[r2SCAN] HgBi₂Se₂Cl₄ (Pnnm): mean atomic volume = 27.6 Å³/atom